First-principles data

Formula & System & Functional & Remark & Shortest bond from adsorbate Co to surface Pt [Å] & Shortest bond from adsorbate C to surface Pt [Å] & Largest change in Co-C bond length on adsorption [Å] & Largest change in C-C bond length on adsorption [Å] & Largest change in C-O bond length on adsorption [Å] \\
\hline
CoCp(CO)2 adsorbed on bare Pt(111) & coverage 0.94 per nm², intact & r2SCAN+rVV10 & the program warned about an electronic state & 2.69 & 1.98 & 0.172 & -0.023 & 0.022 \\